First-principles data

compound	symmetry	case	method	remark	surface energy [J/m2]
Ni2SiGe	Pmc21	(010) surface, 5.7 Å film	PET-OMat-S (machine-learned potential)	-	1.79
zinc-blende aluminum antimonide	-	(110) face, 6.5 Å thick layer	PBEsol+D3	doubtful: it includes the strain energy of another functional's geometry	0.77
InGaAl2Sb4	Cm, no. 8	(010) face, 11.0 Å thick layer	DFT (PBEsol)	-	0.55
ordered Ge0.5Si0.5O2	Cmmm, no. 65	(100) face, 6.1 Å thick layer	DFT (PBE)	-	0.73
HfRhGa	P-62m, no. 189	(10-10) face, 6.3 Å thick layer	DFT (PBE)	-	2.00
hcp Tc	P63/mmc	(0001) surface, 8.8 Å film	DFT (PBEsol)	-	2.54
TaNbC2	P-6m2	(11-20) surface, 4.6 Å film	DFT (PBE)	-	2.50
tetragonal GeS2	I-42d	(110) surface, 9.8 Å film	DFT (PBE)	doubtful: it includes the strain energy of another functional's geometry	0.48
KCaCO3F	P-6m2, no. 187	(11-20) face, 5.2 Å thick layer	vdW-DF2	doubtful: it includes the strain energy of another functional's geometry	0.62
Ga2PAs	P3m1	(11-20) surface, 3.9 Å film	PBE+D4	doubtful: it includes the strain energy of another functional's geometry	0.76
karrooite (magnesium dititanate)	-	(001) face, 15.0 Å thick layer	DFT (r2SCAN)	-	1.41
IGZO (InGaZnO4)	R3m, no. 160	(11-20) face, 8.3 Å thick layer	DFT (PBEsol)	-	1.12